Computed values

## GaAs, Zn_Ga-V_Ga, net spin 1 μB at charge -1 and 0 μB at charge -2
HSE06 + one-dimensional multiphonon theory results
remark: the same atoms are lower as another defect; the spin is unsure; the pair isn't bound at some charges; from an extrapolated curve; other routes probably dominate; such values missed their lab check badly, and real capture can be far faster
hole capture coefficient Cp at room temperature by direct multiphonon capture, initial charge state -2: 1.6e-08 cm³/s
apparent activation energy Eσ for hole capture at charge -2, from the cross-section near 300 K: 0.12 eV